Computed values

CuAl2 [I4/mcm], Pd on Cu's site; optB86b-vdW on r2SCAN geometries (remark: not checked against measurements); defect formation energy of dissolved Pd, chemical potentials fixed by bulk Pd and bulk Cu: -1.12 eV
hexagonal molybdenum phosphide [No. 187], interstitial aluminum (Al$_{\mathrm{i}}$); optB86b-vdW on r2SCAN geometries (remark: not checked against measurements); E$_{sol}$(Al) vs. bulk Al: 4.59 eV